Simulation summary

At the WC level, ordered LiZnAs0.5P0.5 [P-4m2] (remark: doubtful: it includes the strain energy of another functional's geometry) shows a ΔH_mix relative to LiZnP (F-43m) and LiZnAs (F-43m) of 4.620 meV per atom.